Calculated properties

A (100) film of Fe2Co5 (about 8 Å thick ({310} on the underlying cubic axes), with Mn for the outermost Fe) was studied in r²SCAN, where its mean density of states in a window of roughly ±0.2 eV centred on E_F equals 0.674 states/eV per atom, its spin polarisation near the Fermi level equals -68.75 % and its largest local magnetic moment (spin contribution) equals 3.936 Bohr magnetons.